{"compound": "Sc₂SbTe(112̄0) slab", "space_group": "R3m", "system": "4.0 Å film", "method": "rev-vdW-DF2", "near-Fermi-level density of states (DOS, window half-width ≈ 0.2 eV) [states/eV per atom]": 1.002}
{"compound": "FeCoPt", "space_group": "P6̄m2", "method": "AM05", "near-Fermi-level density of states (DOS, window half-width ≈ 0.2 eV) [states/eV per atom]": 0.685, "average Fermi velocity [10⁵ m/s]": 3.243, "spin polarization ratio near the Fermi energy [%]": -58.49, "highest spin moment of any atom [Bohr magnetons]": 2.788}
{"compound": "Sr₂BiF₂", "system": "(101)-cut slab, about 8 Å thick (on the ordered crystal's own axes), with H for the outermost F", "method": "DFT (r2SCAN)", "remark": "doubtful", "near-Fermi-level density of states (DOS, window half-width ≈ 0.2 eV) [states/eV per atom]": 0.289}
{"compound": "Co₃Al₄(0001) slab", "space_group": "R3̄m", "system": "19.2 Å film", "method": "DFT (PBEsol)", "near-Fermi-level density of states (DOS, window half-width ≈ 0.2 eV) [states/eV per atom]": 0.686}